crystal, symmetry, system, theory, remark, defect formation energy [eV]
Hf4ZrC5, R-3m, "neutral Hf vacancy (site 1 of 2), 30-atom cell, from the pure elements", DFT-PBEsol, -, 9.97
ordered InAs0.4Sb0.6, "Cm, #8", "point defect V_Sb⁰ (site 1 of 3), 30-atom cell, from the pure elements", PBE+D3, doubtful: it includes the strain energy of another functional's geometry, 2.09
In2Al3P2As3, Cm, "neutral Al-on-As antisite (next to 3 Al and 1 In), 30-atom cell, from the pure elements", DFT (LDA), -, 3.29
In2TeSe, P4/mmm, "neutral Te vacancy, 32-atom cell, from the pure elements", DFT-PBE, -, 0.82
TiIrO4, "Cmmm, #65", "point defect N_i⁰, 24-atom cell, from the pure elements", DFT-PBE, doubtful: it includes the strain energy of another functional's geometry, 3.95
SnPt2Se6, "P-3m1, #164", "point defect Sn_Pt⁰, 36-atom cell, from the pure elements", rev-vdW-DF2, -, 0.02
GeS, -, "point defect V_Ge⁰ in a sheet, 32-atom cell, S-rich", DFT-r2SCAN, -, 1.39
ordered TiTa0.5Nb0.5Al6, "Pmmm, #47", "point defect V_Ti⁰, 32-atom cell, from the pure elements", rSCAN, doubtful: it includes the strain energy of another functional's geometry, 2.91
AuBe5-type HfNi5, -, "point defect C_i⁰, 24-atom cell, Ni-rich", DFT-PBEsol, -, 1.06
LiCu3, "I4/mmm, #139", "point defect V_Li⁰, 32-atom cell, Li-rich", DFT-PBEsol, -, 1.37
PdSe2, "Pbca, #61", "point defect Se_i⁰, 24-atom cell, Se-rich", r²SCAN+rVV10, -, 3.30
InGa2PAs2, "Imm2, #44", "point defect As_P⁰, 30-atom cell, from the pure elements", AM05, doubtful: it includes the strain energy of another functional's geometry, 0.07
ordered Ge0.2Si0.8, "Cm, #8", "point defect V_Ge⁰ (site 2 of 2), 30-atom cell, Si-rich", PET-MAD-S 1.6 (machine-learned potential), -, 4.00
ordered Si0.5Ge0.5, "Cm, #8", "point defect H_i⁰, 32-atom cell, Ge-rich", MACE-MPA-0 (machine-learned potential), -, 1.01
CrMnO4, Cmmm, "neutral O vacancy (next to 2 Cr and 1 Mn), 24-atom cell, from the pure elements", DFT-PBEsol, -, 3.23
CaAg, "Cmcm, #63", "point defect V_Ca⁰, 24-atom cell, Ca-rich", DFT-PBE, -, 1.87